First-principles data

[HISS] InGa6P3As4 (P1): theoretical largest energy gap near the Fermi level = 1.963 eV, theoretical occupied-unoccupied gap = 1.963 eV
[HSE06] Hg2ZnSe3 (P3m1), P substitutional on Se (P_{Se}) (next to 4 Hg), substituted fraction x = 1/12: theoretical largest energy gap near the Fermi level = 0.301 eV, theoretical occupied-unoccupied gap = 0.000 eV
[HISS] BaCoF6 (R-3m): theoretical largest energy gap near the Fermi level = 3.558 eV, theoretical occupied-unoccupied gap = 3.558 eV, maximum atom-resolved spin moment = 3.685 Bohr magnetons
[HSE06] Cu2CrSe4 (P-42m), Ga substitutional on Cr (Ga_{Cr}), substituted fraction x = 1/4: theoretical largest energy gap near the Fermi level = 0.739 eV, theoretical occupied-unoccupied gap = 0.000 eV